When the I4₁/amd ZrSiO₄ (110)/Fm-3m SnTe (100) heterointerface is calculated with r2SCAN+rVV10 with HSE06 band edges, the valence band discontinuity ΔEv (positive if higher in ZrSiO₄) is -5.15 eV and the conduction band discontinuity ΔEc (positive if higher in ZrSiO₄) is 1.09 eV.

We ran r2SCAN+rVV10 with HSE06 band edges on the P4₂/mnm MgF₂ (100)/Fm-3m LaP (100) heterointerface and found that its valence band discontinuity ΔEv (positive if higher in MgF₂) is -7.27 eV and its conduction band discontinuity ΔEc (positive if higher in MgF₂) is 2.29 eV.

When F-43m AlSb(111)A on R-3m Sb2Te3(0001), fit 2 is calculated with r2SCAN+rVV10 with HSE06 band edges, the valence band discontinuity ΔEv (positive if higher in AlSb) is 0.477 eV and the conduction band discontinuity ΔEc (positive if higher in AlSb) is 1.82 eV.

We ran r2SCAN+rVV10 with HSE06 band edges on the P6₃/mmc MoS₂ (0001)/P2₁2₁2₁ BaGeO₃ (001) heterointerface and found that its valence band discontinuity ΔEv (positive if higher in MoS₂) is 1.36 eV and its conduction band discontinuity ΔEc (positive if higher in MoS₂) is -2.70 eV.

We ran r2SCAN+rVV10 with HSE06 band edges on the P6₃/mmc BN (0001)/P-3m1 Pr₂O₂S (0001) heterointerface (remark: 4f levels left out) and found that its valence band discontinuity ΔEv (positive if higher in BN) is -0.740 eV and its conduction band discontinuity ΔEc (positive if higher in BN) is 0.901 eV.

When the F-43m ZnSe (110)/P4₂/mnm SnO₂ (100) heterointerface is calculated with r2SCAN+rVV10 with HSE06 band edges, the valence band discontinuity ΔEv (positive if higher in ZnSe) is 2.65 eV and the conduction band discontinuity ΔEc (positive if higher in ZnSe) is 2.14 eV.

We ran r2SCAN+rVV10 with HSE06 band edges on P42/mnm TiO2(101) on Cmc21 Mg2PN3(100), fit 2 and found that its valence band discontinuity ΔEv (positive if higher in TiO₂) is -0.648 eV and its conduction band discontinuity ΔEc (positive if higher in TiO₂) is -2.42 eV.

We ran r2SCAN+rVV10 with HSE06 band edges on the F-43m BeSe (100)/P-42₁m AgYTe₂ (001) heterointerface and found that its valence band discontinuity ΔEv (positive if higher in BeSe) is -1.45 eV and its conduction band discontinuity ΔEc (positive if higher in BeSe) is 0.447 eV.